Compound, System, Functional, Remark, Result
bare NiAl (110) substrate, "C atom (bonded to 3 H, and to Al and 2 Ni of the surface) of intact adsorbed CH3, coverage 1.08 per nm²", r2SCAN ΔSCF on r2SCAN+rVV10 geometries, "its lab check passed, but had no case like this", "C 1s binding energy (referenced to the Fermi level, calibrated to one measured line) 284.04 eV"
amorphous SiO2 with 4.1 Si-CH3 groups/nm², "surface C atom (bonded to 3 H, and to C of the adsorbate; 0.1 Å above the adsorbate-free surface's top heavy atom) beside reacted CO2 (turned into C2H3O2 (with CH3 from the slab, on Si)), coverage 0.69 per nm²", HSE06 ΔSCF on r2SCAN+rVV10 geometries, "its lab check passed, but had no case like this; one small patch, and a learned potential made the glass; other products may be lower", "C 1s BE (vs. E_vac of the adsorbate-free surface, one-point calibration to experiment) 290.13 eV"
bare W(110) surface, "C atom (in C8H23N4Ti; bonded to 2 H and N, and to 3 W of the surface; one of 2 alike) of reacted Ti(NMe2)4 (split into C8H23N4Ti (on W) and H (on W)), coverage 0.88 per nm²", RPBE ΔSCF on r2SCAN+rVV10 geometries, "its lab check passed, but had no case like this; other products may be lower", "C 1s binding energy (referenced to the Fermi level, calibrated to one measured line) 285.47 eV"
bare Ru(0001) surface, "C atom (in C4CrO4; bonded to O and Cr, and to 2 Ru of the surface) of reacted Cr(CO)6 (split into C4CrO4 (on Ru) and 2 × CO (on Ru)), coverage 0.99 per nm²", RPBE ΔSCF on r2SCAN+rVV10 geometries, "its lab check passed, but had no case like this; other products may be lower", "C 1s binding energy (referenced to the Fermi level, calibrated to one measured line) 284.83 eV"
"Si(100)-(2×1), with one H on each dimer atom", "C atom (in C10H14IrO4; bonded to O and 2 C; one of 4 alike) of the adsorbed product of the step Si-H* + Ir(acac)3 → Si-Ir(acac)2* + Hacac, coverage 0.85 per nm²", r2SCAN ΔSCF on r2SCAN+rVV10 geometries, "its lab check passed, but had no case like this; the product may have lower forms; less sure, as electrons probably drifted into a level that the hole pulls down", "C 1s BE (vs. E_vac of the adsorbate-free surface, one-point calibration to experiment) 291.33 eV"
hydroxylated (0001) surface of α-Al2O3 with a bridging OH density of 15.3 nm⁻², "C atom (in C6H16HfN2; bonded to 3 H and N; one of 2 alike) of the adsorbed product of the step O-H* + O-Hf(NEtMe)3* → (O)2Hf(NEtMe)2* + HNEtMe (earlier: Hf(NEtMe)4 binds at O-H and loses NEtMe as HNEtMe), coverage 0.73 per nm²", PBEsol ΔSCF on r2SCAN+rVV10 geometries, "its lab check passed, but had no case like this; the product may have lower forms", "C 1s BE (vs. E_vac of the adsorbate-free surface, one-point calibration to experiment) 289.62 eV"
clean monoclinic HfO2(001) surface, "C atom (bonded to H, N and C; one of 2 alike) of intact adsorbed pyridine, coverage 0.95 per nm²", HSE06 ΔSCF on r2SCAN+rVV10 geometries, "its lab check passed, but had no case like this; the surface is metastable, as it has a lower form; a bond of the surface opens", "C 1s BE (vs. E_vac of the adsorbate-free surface, one-point calibration to experiment) 291.88 eV"
bare Mo(110) surface, "C atom (bonded to O and Mo; one of 3 alike) of intact adsorbed Mo(CO)6, coverage 0.89 per nm²", r2SCAN ΔSCF on r2SCAN+rVV10 geometries, "its lab check passed, but had no case like this; partly dissociated, with a bond stretched by over 18%", "C 1s binding energy (referenced to the Fermi level, calibrated to one measured line) 286.03 eV"
bare RuAl (110) substrate, "C atom (in C11H22HfN3; bonded to H and 2 C, and to Al and Ru of the surface) of reacted HfCp(NMe2)3 (split into C11H22HfN3 (on Al and Ru) and H (on Ru)), coverage 1.00 per nm²", RPBE ΔSCF on r2SCAN+rVV10 geometries, "its lab check passed, but had no case like this; other products may be lower", "C 1s binding energy (referenced to the Fermi level, calibrated to one measured line) 284.42 eV"